First-principles data

Pt3LuBa4O12 (space group #12) / DFT-r2SCAN / electric field gradient Vzz at Lu -2.95 ×10²¹ V/m² / Lu quadrupolar asymmetry parameter ηQ 0.20 / Lu NQCC (absolute value) 249 MHz / highest ν_NQR(Lu) 53.2 MHz
BiIn2Ag2 (space group #127) / DFT-r2SCAN / electric field gradient Vzz at Ag -2.70 ×10²¹ V/m² / Ag quadrupolar asymmetry parameter ηQ 0.89 / electric field gradient Vzz at In 9.09 ×10²¹ V/m² / In quadrupolar asymmetry parameter ηQ 0.91 / In NQCC (absolute value) 170 MHz / highest ν_NQR(In) 26.3 MHz
In3Fe2Hf3 (space group #189) / DFT-r2SCAN / electric field gradient Vzz at Hf 21.3 ×10²¹ V/m² / Hf quadrupolar asymmetry parameter ηQ 0.07 / Hf NQCC (absolute value) 1732 MHz / highest ν_NQR(Hf) 371 MHz / electric field gradient Vzz at Fe -3.83 ×10²¹ V/m² / Fe quadrupolar asymmetry parameter ηQ 0.00
AgTl3F6 (space group #12) / DFT-r2SCAN / electric field gradient Vzz at Ag 3.16 ×10²¹ V/m² / Ag quadrupolar asymmetry parameter ηQ 0.39
Ga2Ni6B (space group #225) / DFT-r2SCAN / electric field gradient Vzz at Ni -0.84 ×10²¹ V/m² / Ni quadrupolar asymmetry parameter ηQ 0.00 / Ni NQCC (absolute value) 3.31 MHz / highest ν_NQR(Ni) 1.65 MHz / electric field gradient Vzz at Ga 0.00 ×10²¹ V/m² / electric field gradient Vzz at B 0.00 ×10²¹ V/m²
Sc2Ba2Sb2P (space group #139) / r2SCAN+rVV10 / electric field gradient Vzz at P 2.47 ×10²¹ V/m² / P quadrupolar asymmetry parameter ηQ 0.00
Tl2BeBr4 (space group P21/m) / r2SCAN+rVV10 / electric field gradient Vzz at Be 0.05 ×10²¹ V/m² / Be quadrupolar asymmetry parameter ηQ 0.20 / Be NQCC (absolute value) 0.064 MHz / highest ν_NQR(Be) 0.032 MHz
Sc4C2F (space group #166) / DFT-r2SCAN / electric field gradient Vzz at C 0.69 ×10²¹ V/m² / C quadrupolar asymmetry parameter ηQ 0.00 / electric field gradient Vzz at F -1.38 ×10²¹ V/m² / F quadrupolar asymmetry parameter ηQ 0.00
Y3BaF11 (space group #51) / DFT-r2SCAN / electric field gradient Vzz at Ba 5.83 ×10²¹ V/m² / Ba quadrupolar asymmetry parameter ηQ 0.81 / Ba NQCC (absolute value) 33.3 MHz / highest ν_NQR(Ba) 18.4 MHz
LaYPt2Si2 (space group P-3m1) / DFT-r2SCAN / electric field gradient Vzz at Si 1.45 ×10²¹ V/m² / Si quadrupolar asymmetry parameter ηQ 0.00
TiCr4RbSe8 (space group #12) / DFT-r2SCAN / electric field gradient Vzz at Rb 4.98 ×10²¹ V/m² / Rb quadrupolar asymmetry parameter ηQ 0.40 / Rb NQCC (absolute value) 16.1 MHz / highest ν_NQR(Rb) 8.25 MHz / electric field gradient Vzz at Ti -3.64 ×10²¹ V/m² / Ti quadrupolar asymmetry parameter ηQ 0.45
AuCa4N2 (space group #63) / DFT-r2SCAN / electric field gradient Vzz at N 1.05 ×10²¹ V/m² / N quadrupolar asymmetry parameter ηQ 0.04 / N NQCC (absolute value) 0.520 MHz / highest ν_NQR(N) 0.395 MHz
Tc2Y5O12 (space group #12) / DFT-r2SCAN / electric field gradient Vzz at Tc 10.1 ×10²¹ V/m² / Tc quadrupolar asymmetry parameter ηQ 0.69 / Tc NQCC (absolute value) 31.6 MHz / highest ν_NQR(Tc) 5.05 MHz
InMnF5 (space group #71) / r2SCAN+U / electric field gradient Vzz at Mn -10.2 ×10²¹ V/m² / Mn quadrupolar asymmetry parameter ηQ 0.67 / Mn NQCC (absolute value) 81.1 MHz / highest ν_NQR(Mn) 22.7 MHz / electric field gradient Vzz at In 1.88 ×10²¹ V/m² / In quadrupolar asymmetry parameter ηQ 0.80
MnPd14In (space group P4/mmm) / DFT-r2SCAN / electric field gradient Vzz at Mn -0.50 ×10²¹ V/m² / Mn quadrupolar asymmetry parameter ηQ 0.00 / Mn NQCC (absolute value) 3.95 MHz / highest ν_NQR(Mn) 1.19 MHz / electric field gradient Vzz at In -0.65 ×10²¹ V/m² / In quadrupolar asymmetry parameter ηQ 0.00
AgOs2O2Br6 (space group Cm) / r2SCAN+rVV10 / electric field gradient Vzz at Ag 3.95 ×10²¹ V/m² / Ag quadrupolar asymmetry parameter ηQ 0.83
GaCuLa2Se5 (space group #36) / r2SCAN+rVV10 / electric field gradient Vzz at Cu 6.70 ×10²¹ V/m² / Cu quadrupolar asymmetry parameter ηQ 0.12 / Cu NQCC (absolute value) 35.6 MHz / highest ν_NQR(Cu) 17.9 MHz / electric field gradient Vzz at Ga -2.64 ×10²¹ V/m² / Ga quadrupolar asymmetry parameter ηQ 0.93
C11H14O2S (space group #4) / r2SCAN+rVV10 / electric field gradient Vzz at S -18.3 ×10²¹ V/m² / S quadrupolar asymmetry parameter ηQ 0.33 / S NQCC (absolute value) 30.7 MHz / highest ν_NQR(S) 15.6 MHz
Y2Ir2Zn (space group C2/c) / DFT-r2SCAN / electric field gradient Vzz at Y 8.43 ×10²¹ V/m² / Y quadrupolar asymmetry parameter ηQ 0.68 / electric field gradient Vzz at Zn -8.22 ×10²¹ V/m² / Zn quadrupolar asymmetry parameter ηQ 0.32 / Zn NQCC (absolute value) 24.3 MHz / highest ν_NQR(Zn) 7.13 MHz
Hf7Co2Bi2 (space group Imm2) / DFT-r2SCAN / electric field gradient Vzz at Co 5.56 ×10²¹ V/m² / Co quadrupolar asymmetry parameter ηQ 0.42 / Co NQCC (absolute value) 56.4 MHz / highest ν_NQR(Co) 11.9 MHz
IrCo7MnZr3 (space group #160) / DFT-r2SCAN / electric field gradient Vzz at Mn 1.16 ×10²¹ V/m² / Mn quadrupolar asymmetry parameter ηQ 0.00 / Mn NQCC (absolute value) 9.24 MHz / highest ν_NQR(Mn) 2.77 MHz
TlMnScTe3 (space group Cmcm) / r2SCAN+rVV10 / electric field gradient Vzz at Tl 2.71 ×10²¹ V/m² / Tl quadrupolar asymmetry parameter ηQ 0.86 / electric field gradient Vzz at Mn -2.01 ×10²¹ V/m² / Mn quadrupolar asymmetry parameter ηQ 0.46 / Mn NQCC (absolute value) 16.0 MHz / highest ν_NQR(Mn) 4.63 MHz
Y6Te3Se2 (space group #166) / r2SCAN+rVV10 / electric field gradient Vzz at Se -1.44 ×10²¹ V/m² / Se quadrupolar asymmetry parameter ηQ 0.00
IrZr2 (space group #140) / DFT-r2SCAN / electric field gradient Vzz at Zr 10.7 ×10²¹ V/m² / Zr quadrupolar asymmetry parameter ηQ 0.83 / Zr NQCC (absolute value) 45.4 MHz / highest ν_NQR(Zr) 12.3 MHz
TiRb2I4Br2 (space group #12) / r2SCAN+rVV10 / electric field gradient Vzz at Rb -0.64 ×10²¹ V/m² / Rb quadrupolar asymmetry parameter ηQ 0.14 / Rb NQCC (absolute value) 2.06 MHz / highest ν_NQR(Rb) 1.03 MHz / electric field gradient Vzz at Ti -3.02 ×10²¹ V/m² / Ti quadrupolar asymmetry parameter ηQ 0.21
FeSc3C3 (space group #63) / DFT-r2SCAN / electric field gradient Vzz at Fe -6.10 ×10²¹ V/m² / Fe quadrupolar asymmetry parameter ηQ 0.41
CrKSe2 (space group #166) / DFT-r2SCAN / electric field gradient Vzz at K -2.56 ×10²¹ V/m² / K quadrupolar asymmetry parameter ηQ 0.00 / K NQCC (absolute value) 3.74 MHz / highest ν_NQR(K) 1.87 MHz / electric field gradient Vzz at Cr 0.89 ×10²¹ V/m² / Cr quadrupolar asymmetry parameter ηQ 0.00
Hg2GeI6 (space group #12) / r2SCAN+rVV10 / electric field gradient Vzz at Ge -3.47 ×10²¹ V/m² / Ge quadrupolar asymmetry parameter ηQ 0.22 / Ge NQCC (absolute value) 16.4 MHz / highest ν_NQR(Ge) 2.73 MHz
Rh2IrZn (space group P4/mmm) / DFT-r2SCAN / electric field gradient Vzz at Rh 1.89 ×10²¹ V/m² / Rh quadrupolar asymmetry parameter ηQ 0.00 / electric field gradient Vzz at Zn -2.62 ×10²¹ V/m² / Zn quadrupolar asymmetry parameter ηQ 0.00 / Zn NQCC (absolute value) 7.74 MHz / highest ν_NQR(Zn) 2.32 MHz
Cs2N2Br (space group #12) / r2SCAN+rVV10 / electric field gradient Vzz at Cs 4.13 ×10²¹ V/m² / Cs quadrupolar asymmetry parameter ηQ 0.91 / Cs NQCC (absolute value) 0.343 MHz / highest ν_NQR(Cs) 0.067 MHz / electric field gradient Vzz at N 8.00 ×10²¹ V/m² / N quadrupolar asymmetry parameter ηQ 0.43
Ni5AsSe2 (space group #139) / r2SCAN+rVV10 / electric field gradient Vzz at As -0.67 ×10²¹ V/m² / As quadrupolar asymmetry parameter ηQ 0.00 / As NQCC (absolute value) 5.04 MHz / highest ν_NQR(As) 2.52 MHz / electric field gradient Vzz at Se -0.73 ×10²¹ V/m² / Se quadrupolar asymmetry parameter ηQ 0.00
C10H20Br2GeS4 (space group P2/c) / r2SCAN+rVV10 / electric field gradient Vzz at Ge -5.37 ×10²¹ V/m² / Ge quadrupolar asymmetry parameter ηQ 0.12 / Ge NQCC (absolute value) 25.5 MHz / highest ν_NQR(Ge) 4.24 MHz / electric field gradient Vzz at Br 32.5 ×10²¹ V/m² / Br quadrupolar asymmetry parameter ηQ 0.04